Calculated properties

Crystal & Symmetry & System & Method & Remark & Result \\
\hline
amorphous InGaZnO4 & - & O atom (neighbours Zn at 1.96 Å (which has 4 O), Ga at 2.03 Å (5 O), In at 2.13 Å (5 O), In at 2.29 Å (6 O); 2.71 Å from the defect) at an O vacancy (charge +2; the missing O was bonded to 1 In, 1 Ga and 2 Zn; nearest metals Zn at 2.2 Å, Zn at 2.4 Å, In at 2.4 Å, Ga at 3.0 Å and In at 3.6 Å) & LAK ΔSCF on r2SCAN geometries & not checked against measurements; a learned potential made the glass; includes a lasting rearrangement of the glass; without the cell's charged background, about 0.2 eV higher per unit of positive charge & O 1s core-level binding energy shift relative to the O average in the defect-free film 0.11 eV \\
aqueous-phase Si–O bond scission in the SiO2 model cluster Si(OH)2F-OSiH3 by H2O with the assistance of H2PO4⁻ & - & 3 additional explicit water molecules, 1 M etchant, associative mechanism & LC-ωPBE-D3(BJ)/SMD//B3LYP-D4 & this method missed its lab check; the change with temperature is unreliable & base-10 logarithm of the per-bond Eyring rate in s⁻¹ at 80 °C and an etchant concentration of 1 mol L⁻¹ 4.0; base-10 logarithm of the per-bond Eyring rate in s⁻¹ at 160 °C and an etchant concentration of 1 mol L⁻¹ 3.7 \\
zinc-blende aluminum phosphide & F-43m & B_{P}, q = -2, without phonon-carrier scattering & HSE06 (partly with r2SCAN force constants) + T-matrix and Boltzmann transport & the same calculation in r2SCAN missed its lab check on dopants that give free carriers; the defect's scattering is probably a little low & phonon thermal conductivity at 300 K and a defect density of 1 × 10¹⁷ cm⁻³ 105 W/m-K; lattice thermal conductivity (LTC) with 1 × 10^18 defects/cm^3 at T = 300 K 105 W/m-K; lattice thermal conductivity at 300 K for a defect concentration of 1 × 10¹⁹ cm⁻³ 101 W/m-K; lattice thermal conductivity at 300 K for a defect concentration of 1 × 10²⁰ cm⁻³ 81.2 W/m-K; lattice part of the thermal conductivity at 300 K with 1 × 10²¹ defects per cm³ 42.9 W/m-K \\
180° domain wall on (10-10) in wurtzite-type GaN containing a N vacancy & - & zigzag inversion domain boundary (IDB*), charge state q = +3, one defect per 99 Å² of wall, planar wall motion & r2SCAN on r2SCAN+rVV10 geometries & not checked against measurements & domain-wall motion barrier without the defect, for the same wall area 3.418 eV \\